Pt interface diffusion at the Cu(111) ∥ TaN(0001) CSL interface (WC-type TaN, Ta termination), 4:3 heterointerface supercell, azimuthal angle 30°, misfit strain of -0.6% and -0.6% accommodated in TaN
functional: GGA-PBEsol
remark: the same calculation in r2SCAN missed its lab check; an idealized interface
relative energy of substitutional Pt, referenced to the most stable Pt state there: 0.00 eV
relative stability of the Pt_Cu–V_Cu pair (energy above the most stable Pt state there): 0.58 eV